Computed values

When palladium (110) surface, bare before adsorption, with 4.7 × 10¹⁴ Cl atoms/cm² adsorbed (surface unit cell of 0.86 nm²) is calculated with r2SCAN+rVV10 (remark: from a provisional projection; its electronic state is in doubt; r2SCAN+rVV10's magnetism here may be an artefact), the mean ICOHP of the intact Pd–Pd back bonds before modification, for surface Pd bonded to 1 Cl of the added atoms is -0.99 eV and the final-state average ICOHP of the unbroken back bonds to Pd of surface Pd atoms having 1 added Cl neighbors is -0.89 eV.